formula  case  theory  remark  result
gaseous Sc(OH)  name: hydroxoscandium  B2GP-PLYP-D3(BJ)//ωB97X-D3(BJ)  not checked against measurements  adiabatic ionisation energy 6.29 eV; vertical first electron affinity 0.26 eV; adiabatic electron affinity (EA_a) 0.42 eV; vertical photodetachment energy of the anion 0.58 eV
gaseous ZnEt(iPr)  name: ethyl(isopropyl)zinc  B2GP-PLYP-D3(BJ)//ωB97X-D3(BJ)  not checked against measurements  adiabatic ionisation energy 7.79 eV
gaseous GaMe(GeH3)  name: (germyl)(methyl)gallium  ωB97M-V//ωB97X-D3(BJ)  not checked against measurements  adiabatic ionisation energy 6.01 eV
gaseous Y(SMe)2  name: bis(methanethiolato)yttrium  ωB97M-V//ωB97X-D3(BJ)  not checked against measurements  adiabatic ionisation energy 5.72 eV
gaseous Mg(SMe)  name: (methanethiolato)magnesium  ωB97M-V//ωB97X-D3(BJ)  not checked against measurements  adiabatic ionisation energy 6.97 eV
gaseous GeCpCl2  name: dichloro(cyclopentadienyl)germanium  ωB97M-V//ωB97X-D3(BJ)  not checked against measurements  adiabatic ionisation energy 7.10 eV
gaseous CoO(OH)2  name: dihydroxooxocobalt  CCSD(T)//ωB97X-D3(BJ)  not checked against measurements; a large triples correction  adiabatic ionization energy (rearranged cation) 10.35 eV
gaseous RuF3  name: ruthenium trifluoride  B2GP-PLYP-D3(BJ)//ωB97X-D3(BJ)  not checked against measurements; a ground state's spin is unsure  adiabatic ionisation energy 10.59 eV
gaseous CH3C(O)CHC(CH2)OH  -  ωB97M-V//ωB97X-D3(BJ)  not checked against measurements  adiabatic ionization energy (rearranged cation) 8.38 eV
gaseous WO2Br2  name: dibromodioxotungsten  B2GP-PLYP-D3(BJ)//ωB97X-D3(BJ)  not checked against measurements  adiabatic ionisation energy 11.45 eV; vertical first electron affinity 1.48 eV; adiabatic electron affinity (EA_a) 2.08 eV; vertical photodetachment energy of the anion 2.58 eV
gaseous Si(SiH3)F2  name: difluoro(silyl)silicon  r2SCAN-D4//ωB97X-D3(BJ)  -  adiabatic ionisation energy 7.62 eV
gaseous styrene  -  r2SCAN-D4//ωB97X-D3(BJ)  -  adiabatic ionisation energy 8.07 eV
gaseous GaF  name: gallium monofluoride  PBE0-D3(BJ)//ωB97X-D3(BJ)  not checked against measurements  adiabatic ionisation energy 10.49 eV
gaseous CrBr3  name: chromium tribromide  B2GP-PLYP-D3(BJ)//ωB97X-D3(BJ)  not checked against measurements; a ground state's spin is unsure  adiabatic ionisation energy 10.08 eV
gaseous AlH(OH)2  name: hydridodihydroxoaluminium  ωB97M-V//ωB97X-D3(BJ)  not checked against measurements; a structure keeps a stray imaginary mode  adiabatic ionisation energy 10.70 eV
gaseous RuI2(CO)3  name: tricarbonyldiiodoruthenium  B2GP-PLYP-D3(BJ)//ωB97X-D3(BJ)  not checked against measurements  adiabatic ionization energy (rearranged cation) 8.21 eV; adiabatic electron affinity (EA_a) 3.02 eV
gaseous VI  name: vanadium monoiodide  ωB97M-V//ωB97X-D3(BJ)  not checked against measurements  adiabatic ionisation energy 7.30 eV
gaseous ZnMeEt  name: ethyl(methyl)zinc  B2GP-PLYP-D3(BJ)//ωB97X-D3(BJ)  not checked against measurements  adiabatic ionisation energy 8.40 eV
gaseous WS2  name: tungsten disulfide  CCSD(T)//ωB97X-D3(BJ)  not checked against measurements; a ground state's spin is unsure  adiabatic ionisation energy 7.92 eV; vertical first electron affinity 2.17 eV; adiabatic electron affinity (EA_a) 2.49 eV
gaseous ReO2Cl  name: chlorodioxorhenium  B2GP-PLYP-D3(BJ)//ωB97X-D3(BJ)  not checked against measurements  adiabatic ionisation energy 9.72 eV; vertical first electron affinity 2.01 eV; adiabatic electron affinity (EA_a) 2.29 eV; vertical photodetachment energy of the anion 2.56 eV
gaseous CI  name: iodomethylidyne radical  PBE0-D3(BJ)//ωB97X-D3(BJ)  -  adiabatic ionisation energy 8.72 eV
gaseous GaEt2Cl  name: chlorodiethylgallium  PBE0-D3(BJ)//ωB97X-D3(BJ)  not checked against measurements  adiabatic ionisation energy 8.55 eV; adiabatic electron affinity (EA_a) 0.50 eV; vertical photodetachment energy of the anion 1.48 eV
gaseous SeO2  name: selenium dioxide  ωB97M-V//ωB97X-D3(BJ)  not checked against measurements  adiabatic ionisation energy 11.57 eV; vertical first electron affinity 1.68 eV; vertical photodetachment energy of the anion 2.14 eV
gaseous 2-C4F6  name: hexafluoro-2-butyne  r2SCAN-D4//ωB97X-D3(BJ)  -  adiabatic ionisation energy 11.78 eV